DFT results

Formula, System, Functional, Remark, Theoretical electronic band gap (counting any defect levels) [eV]
"ZnO with 8.33% cation-site Cd doping in the layered-hexagonal (h-BN-type) phase, layers held planar", "on a wurtzite-phase (0001) template at +2% epitaxial strain, single quasirandom Zn₄₄Cd₄O₄₈ supercell", DFT-PBEsol, the same calculation in HSE06 missed its lab check, 0.79